crystal	symmetry	system	functional	result
Pd<sub>2</sub>Nb<sub>5</sub>	I4/mmm	-	HSEsol	density of states N(E) averaged over approximately E<sub>F</sub> ± 0.2 eV 0.722 states/eV per atom
PdFe<sub>5</sub>Cu<sub>2</sub>	Imm2	-	HSE06	density of states N(E) averaged over approximately E<sub>F</sub> ± 0.2 eV 0.314 states/eV per atom; DOS spin polarization near E<sub>F</sub> -30.80 %; highest spin magnetic moment among all atomic sites 3.240 μB
BaSrTa2O6	P4/mmm	-	WC	density of states N(E) averaged over approximately E<sub>F</sub> ± 0.2 eV 0.244 states/eV per atom
ZrTi<sub>4</sub>SiN<sub>2</sub>	P-6m2	-	BEEF-vdW	density of states N(E) averaged over approximately E<sub>F</sub> ± 0.2 eV 0.715 states/eV per atom
V<sub>2</sub>NbSe<sub>4</sub>Te<sub>2</sub>	P3m1	spin-paired calculation	rev-vdW-DF2	density of states N(E) averaged over approximately E<sub>F</sub> ± 0.2 eV 1.309 states/eV per atom; ΔE with respect to the FM-initialized state 53.76 meV per V atom
Zr6AlSi	P-6m2	-	PBEsol	density of states N(E) averaged over approximately E<sub>F</sub> ± 0.2 eV 0.655 states/eV per atom
Sr2ZrTaO6	Fm-3m	-1.5% uniaxial strain along [110]	HSE12s	density of states N(E) averaged over approximately E<sub>F</sub> ± 0.2 eV 0.181 states/eV per atom
NaIr<sub>2</sub>LiO<sub>6</sub>	R3	-	LAK	density of states N(E) averaged over approximately E<sub>F</sub> ± 0.2 eV 0.568 states/eV per atom